Computed values

1. ordered In2CS0.5Se0.5 (space group No. 82): SOGGA hole mass (harmonic mean over directions) 0.136 m_e, shear modulus (Hill average) 35.80 GPa, Young's modulus (Hill average) 94.15 GPa, elastic constant C11 118.0 GPa, elastic constant C12 68.54 GPa